When neutral V(O) (4-fold site) in Ca₂IrO₄ in Cmmm (28-atom supercell, referenced to the pure elements) is calculated with MACE-MPA-0 (machine-learned potential), the formation energy E_f is 3.75 eV.
We ran DFT-PBEsol on neutral V(Se) (site 1 of 3) in Na₄MgSi₂Se₆ in C2 (26-atom supercell, referenced to the pure elements) and found that its formation energy E_f is 2.58 eV.
We ran r²SCAN+D3(BJ) on neutral V(La) in LaGaSe₂ in C2 (32-atom supercell, referenced to the pure elements) (remark: doubtful: it includes the strain energy of another functional's geometry) and found that its formation energy E_f is 6.33 eV.
When a neutral Nb vacancy in TiSi2NbC4 in P3m1 (32-atom cell, from the pure elements) is calculated with optB88-vdW (remark: doubtful: it includes the strain energy of another functional's geometry), the formation energy E_f is 3.74 eV.
We ran SevenNet-0 (machine-learned potential) on neutral Ag(Ge) in Ag₂GeTe₃ in Cm (30-atom supercell, referenced to the pure elements) and found that its formation energy E_f is 0.93 eV.
We ran DFT (LDA) on a neutral Al vacancy in WMo2Al in Fm-3m (32-atom cell, from the pure elements) (remark: doubtful: it includes the strain energy of another functional's geometry) and found that its formation energy E_f is 3.52 eV.
We ran DFT-r2SCAN on a neutral H interstitial in In3AlP4 in R-3m (32-atom cell, from the pure elements) and found that its formation energy E_f is 0.13 eV.
When a neutral Se vacancy (next to 2 Cd and 2 Zn) in Cd3ZnSe2Te2 in Amm2 (32-atom cell, from the pure elements) is calculated with PET-OMat-S+D3(BJ) (machine-learned potential), the formation energy E_f is 2.78 eV.
When neutral Cu(In) (14-fold site) in TiCu₅In₂ in P4/mmm (32-atom supercell, referenced to the pure elements) is calculated with DFT-r2SCAN, the formation energy E_f is 0.44 eV.
When neutral Co(Rh) (site 2 of 2) in Rh₂CoAl₄ in P4/mmm (28-atom supercell, referenced to the pure elements) is calculated with DFT-r2SCAN, the formation energy E_f is 1.33 eV.
When a neutral Fe vacancy in Fe2SSe in P4mm (32-atom cell, from the pure elements) is calculated with rVV10 (remark: doubtful), the formation energy E_f is 0.35 eV.
We ran DFT-r2SCAN on neutral V(N) (next to 2 Hf, 1 Ti and 3 Zr) in HfZr₂TiN₄ in I4̄m2 (32-atom supercell, referenced to the pure elements) and found that its formation energy E_f is 3.67 eV.
When neutral V(Ge) in Ti₄GeSi in P4/mcc (24-atom supercell, referenced to the pure elements) is calculated with DFT-PBEsol, the formation energy E_f is 2.99 eV.
When neutral Ta(Rh) in Ta₅NbRh₂ in P4̄m2 (32-atom supercell, referenced to the pure elements) is calculated with PET-OMAD-S (machine-learned potential), the formation energy E_f is 1.21 eV.
When neutral V(Ca) in Ca₂MgPt₇P₃ in I4̄m2 (26-atom supercell, referenced to the pure elements) is calculated with MS-B86bl (remark: doubtful: it includes the strain energy of another functional's geometry), the formation energy E_f is 3.79 eV.
We ran WC on neutral V(Cu) (site 2 of 3) in La₂Cu₄Zn₃In in P4̄m2 (30-atom supercell, referenced to the pure elements) (remark: doubtful: it includes the strain energy of another functional's geometry) and found that its formation energy E_f is 0.66 eV.
We ran DFT (LDA) on neutral Oᵢ in Sr₃Ta₄O₁₂ in Im3̄ (38-atom supercell, referenced to the pure elements) (remark: doubtful: it includes the strain energy of another functional's geometry) and found that its formation energy E_f is -2.39 eV.
When neutral Hᵢ in ScOsGe in P6̄2m (27-atom supercell, referenced to the pure elements) is calculated with MACE-MPA-0 (machine-learned potential), the formation energy E_f is -0.01 eV.
We ran TM on neutral V(Al) (site 1 of 2) in Ag₂Al in Cm (36-atom cell, Al-rich growth conditions) (remark: doubtful: it includes the strain energy of another functional's geometry) and found that its formation energy E_f is 1.27 eV.
When neutral V(C) (site 2 of 3) in Zr₄NbC₅ in R3̄m (30-atom supercell, referenced to the pure elements) is calculated with optB88-vdW (remark: doubtful: it includes the strain energy of another functional's geometry), the formation energy E_f is 1.27 eV.
We ran DFT-HSE06 on neutral Alᵢ in HfZr₃Al₂C₂ in P3m1 (32-atom supercell, referenced to the pure elements) (remark: doubtful: it includes the strain energy of another functional's geometry) and found that its formation energy E_f is -0.76 eV.
When neutral C(N) (site 2 of 3) in Ti₄V₂C₃N₃ in P3m1 (48-atom supercell, referenced to the pure elements) is calculated with DFT-r2SCAN, the formation energy E_f is 1.63 eV.
When neutral V(Se) (site 2 of 7) in MgZn₆Se₇ in R3m (42-atom supercell, referenced to the pure elements) is calculated with PBEsol+D3(BJ) (remark: doubtful: it includes the strain energy of another functional's geometry), the formation energy E_f is 3.81 eV.
We ran SevenNet-l3i5 (machine-learned potential) on neutral Nb(Fe) in NbFeNiGa in F4̄3m (32-atom supercell, referenced to the pure elements) and found that its formation energy E_f is 1.87 eV.
We ran r²SCAN+SOC on a neutral Mg-on-Al antisite in Mg2Ir5AlB2 in P4/mbm (40-atom cell, from the pure elements) and found that its formation energy E_f is 1.66 eV.
We ran PET-OMat-S (machine-learned potential) on a neutral Br vacancy (site 2 of 2) in KNaSr2Br6 in R3 (30-atom cell, from the pure elements) and found that its formation energy E_f is 3.82 eV.
We ran MS0 on neutral Hᵢ in Sc₄Sb₃Se in Cmmm (32-atom supercell, referenced to the pure elements) (remark: doubtful: it includes the strain energy of another functional's geometry) and found that its formation energy E_f is 0.45 eV.
We ran AM05 on neutral V(Zr) in NaBiZr₂O₆ in C2/m (30-atom supercell, referenced to the pure elements) (remark: doubtful: it includes the strain energy of another functional's geometry) and found that its formation energy E_f is 10.82 eV.
We ran vdW-DF2 on a neutral O vacancy (next to 1 Mn and 1 Nb) in Ba3MnNb2O9 in P-3m1 (30-atom cell, from the pure elements) (remark: doubtful: it includes the strain energy of another functional's geometry) and found that its formation energy E_f is 5.87 eV.
We ran rVV10 on neutral Xeᵢ in VS₂N₃Br₂ in P1̄ (32-atom supercell, referenced to the pure elements) and found that its formation energy E_f is 1.42 eV.
When neutral Hg(S) (next to 3 Hg and 1 Zn) in HgZn₂SSe₂ in Pm (24-atom supercell, referenced to the pure elements) is calculated with r²SCAN+rVV10, the formation energy E_f is 2.45 eV.
We ran OFR2 on neutral V(Pb) (site 1 of 3) in SrPb₃Ti₄O₁₂ in Amm2 (40-atom supercell, referenced to the pure elements) (remark: doubtful: it includes the strain energy of another functional's geometry) and found that its formation energy E_f is 4.18 eV.